Within PBE, a neutral Ga vacancy in Cu2GaAlO4 (space group P2/m) (32-atom cell) is found to have a mean outward shift of the defect site's first shell of neighbours of 0.172 Å and a largest shift of a host atom of 0.208 Å.
Within PBE+D3(BJ), a neutral Ga vacancy (V_Ga) (site 1 of 4) in ordered GaTe0.25Se0.75 (space group P3m1) (32-atom simulation cell) is found to have a mean outward shift of the defect site's first shell of neighbours of -0.506 Å and a largest shift of a host atom of 1.246 Å.
A neutral Cd-on-Te antisite in PbCdTe2 (space group R-3m) (28-atom cell) was studied in PBEsol, where its mean outward shift of the defect site's first shell of neighbours equals 0.043 Å and its largest shift of a host atom equals 0.132 Å.
A neutral Al vacancy (site 3 of 3) in CrAl3O6 (space group R3) (40-atom cell) was studied in PBE, where its mean outward shift of the defect site's first shell of neighbours equals 0.177 Å and its largest shift of a host atom equals 0.202 Å.
A neutral Sc vacancy (V_Sc) (site 1 of 3) in AlGaSc6C2 (space group P4/mmm) (30-atom simulation cell) was studied in PBEsol, where its mean outward shift of the defect site's first shell of neighbours equals 0.077 Å and its largest shift of a host atom equals 0.113 Å.
A neutral Pd-on-Ga antisite in LiPdGa2 (space group Fm-3m) (32-atom cell) was studied in PBEsol, where its mean outward shift of the defect site's first shell of neighbours equals 0.051 Å and its largest shift of a host atom equals 0.117 Å.
Within PBEsol, a neutral B vacancy in B2SbAs (space group P-4m2) (32-atom cell) is found to have a mean outward shift of the defect site's first shell of neighbours of -0.070 Å and a largest shift of a host atom of 0.211 Å.
A neutral Ge vacancy (V_Ge) in chalcopyrite ZnGeAs2 (space group I-42d) (32-atom simulation cell) was studied in PBEsol, where its mean outward shift of the defect site's first shell of neighbours equals -0.333 Å and its largest shift of a host atom equals 0.333 Å.
A neutral Zr vacancy (V_Zr) (site 2 of 3) in NbZr3N4 (space group I4/mmm) (32-atom simulation cell) was studied in PBE, where its mean outward shift of the defect site's first shell of neighbours equals 0.036 Å and its largest shift of a host atom equals 0.114 Å.
Within PBEsol, a neutral Ru-on-Ir antisite (Ru_Ir) in IrRuO4 (space group Cmmm) (biaxial ε∥ = -1.5% on (100) ≡ {110}_tet, 24 atoms/cell) is found to have a mean outward shift of the defect site's first shell of neighbours of -0.015 Å and a largest shift of a host atom of 0.021 Å.
A neutral S vacancy (V_S) (site 1 of 3) in SnNbS3Se (space group P3m1) (24-atom simulation cell) was studied in PBE+D3(BJ), where its mean outward shift of the defect site's first shell of neighbours equals -0.032 Å and its largest shift of a host atom equals 0.688 Å.
A neutral Re vacancy (V_Re) in ReNCl4 (space group I4) (24-atom simulation cell) was studied in rev-vdW-DF2, where its mean outward shift of the defect site's first shell of neighbours equals -1.064 Å and its largest shift of a host atom equals 1.229 Å.